First-principles data

Compound & Method & Remark & ΔE$_r$ (each adsorbed species calculated separately) [eV] \\
\hline
CH$_2$C(O)CHC(CH$_2$)O* dissociation to CH$_2$C(O)CHC(CH)O* + H* at the (0001) surface of ruthenium & RPBE//rev-vdW-DF2 & not checked against measurements & 0.59 \\